DFT results

Ca3TeO6 [P21/c] by G0W0@r²SCAN -> calculated G₀W₀ gap 6.33 eV
zircon-type GdVO4 by HSE (remark: the magnetic order is undecided) -> maximum local moment m_max 6.89 μ_B, magnetisation μ_0M 0.00 T, FM stabilisation energy against the most favourable competing order -1 meV per magnetic atom
(0001) BaGeTeO6 surface [No. 188] by r²SCAN -> H2O adsorption energy -1.12 eV
AuTa3O8 [No. 14] by r²SCAN -> cell volume per atom 13 Å3/atom